Ag6 Al6 La1 (C2/m, No. 12) by HSE12s -> DOS near EF (about ±0.4 eV) 0.266 states/eV per atom
Al1 Ir1 Ru1 Zr1 (F-43m, No. 216) by HSEsol -> electron effective mass 0.26 mₑ
Pd3 Pt12 Ru1 (P4/mmm, No. 123) by DFT (r2SCAN) -> unit cell dimension a 3.914 Å, lattice parameter c 15.75 Å
Ba1 Cd2 Cs2 Te4 (C2/m, No. 12) by SCAN+rVV10 -> calculated minimum direct band gap 1.753 eV
monoclinic ruthenium tetraphosphide, (010) surface plane, 4.7 Å film by DFT-LDA -> EA 5.18 eV
post-perovskite calcium stannate, (110) surface plane, 9.0 Å film by hybrid DFT (HSE06) -> surface energy per unit area 1.53 J/m^2
Mo2SeTe3 (Cm), sheet, 3 layers by rSCAN (remark: doubtful) -> EA 4.65 eV
TlI3 (Pnma) by HSE12s -> calculated Eg 2.58 eV